DFT-PBEsol gives In3GaPSb3 (R3m) (at 2 GPa) a mean density of states in a window of roughly ±0.2 eV centred on EF of 0.042 states/eV per atom.
DFT-PBEsol predicts that LaNiSb (F-43m, No. 216) (at the lattice parameters of LuNiSb) has a computed band gap Eg of 0.51 eV.
DFT-PBEsol gives Ba2GaTe4 (P2_1/m, No. 11) a mean atomic volume of 35.2 Å^3/atom.
r2SCAN+SOC predicts that AgInSTe (Cc, No. 9) has a mean atomic volume of 29.0 Å^3/atom.
HISS predicts that 3C-SiC (F-43m) (+1.5% biaxial strain in the (111) plane) has a computed minimum direct band gap of 6.289 eV. Experimentally, unstrained SiC (cubic, F-43m) has a smallest direct gap of 6.0 eV (300 K).
DFT-HSE06 predicts that Ba2GaTaO6 (Fm-3m, No. 225) has a computed band gap Eg of 5.49 eV.
DFT-PBEsol predicts that CsNaMg2P2 (P4mm, No. 99) has a D_calc of 2.803 g/cm³, a mean nearest-neighbor separation of 2.852 Å, a length of lattice vector a of 4.354 Å, a c of 8.327 Å and an average of the 13 shortest interatomic distances from the Cs site of 3.844 Å.
DFT-PBEsol gives GaAl2N3 (Immm, No. 71) (+1.5% (010) biaxial strain) an E_strain of 4.717 meV per atom and an avg. in-plane stress (+ = tension) of 5.936 GPa.
DFT-PBEsol gives Rb3LuBrCl5 (P1) an E_f of -2.13 eV atom⁻¹.
rVV10 gives W2TiMoTe8 (P-6m2, No. 187) (uniaxially strained by +0.75% along [11-20]) a mean atomic volume of 27.1 Å^3/atom.
DFT (LDA) predicts that NbS (P-6m2, No. 187) has a mean density of states in a window of roughly ±0.2 eV centred on EF of 0.604 states/eV per atom and an avg. Fermi velocity vF of 5.767 10⁵ m/s.
PBEsol+DMFT predicts that NbW2C2 (R-3m) has a long-time d-shell moment in the paramagnet (maximum over sites) of 0.082 μ_B, a maximum short-time (τ = 0) d-shell moment of 1.642 μ_B and a ratio of the quasiparticle effective mass to the band mass of 1.014.
DFT-r2SCAN gives GaB2AlN3As (Pm, No. 6) (remark: doubtful: the cell and its end members may not have kept one structure) a mixing enthalpy with respect to Pm Ga3AlN3As and Pm B3AlN3As of 112.6 meV per atom.
DFT (LDA) predicts that AgSbS (Pmn2_1, No. 31) (remark: without LO-TO splitting) has an ω_max(Γ) of 309 cm^-1.
DFT-HSE06 predicts that LaInO3 (R-3c, No. 167) has a computed band gap Eg of 4.45 eV.
DFT-r2SCAN gives LaPdNi4 (Cmmm, No. 65) a length of lattice vector a of 4.870 Å, a length of lattice vector b of 9.164 Å, a c of 4.002 Å, a D_calc of 8.926 g/cm³ and a mean nearest-neighbor separation of 2.514 Å.
DFT-PBEsol predicts that LaPdAu2 (R3m, No. 160) has a mean atomic volume of 21.4 Å^3/atom.
DFT-r2SCAN predicts that Ti2GaSb3 (P-4m2, No. 115) (at the lattice parameters of Zr2GaSb3) has a mean nearest-neighbor separation of 2.914 Å and an average of the 9 shortest interatomic distances from the Ti site of 3.010 Å.
DFT-r2SCAN gives La5TiAl2C2 (I4/mmm, No. 139) a mean atomic volume of 25.7 Å^3/atom.
DFT-HSE06 predicts that Sr2Cu2InSi (P4mm, No. 99) has a mean atomic volume of 24.4 Å^3/atom.
DFT (LDA) gives Al2BP2As (I-4m2) (-1% uniaxial strain along [100]) a computed minimum direct band gap of 0.691 eV.
GAM predicts that Pd6InSn (Fm-3m, No. 225) has a computed band gap Eg of 0.00 eV.
DFT-HSE06 predicts that HfSnO4 (I41/amd) has a computed minimum direct band gap of 4.274 eV.
DFT-PBEsol predicts that CsLiZnF6 (P312, No. 149) ([11-20], [1-100] shear strain component = +3%) has a computed band gap Eg of 0.00 eV.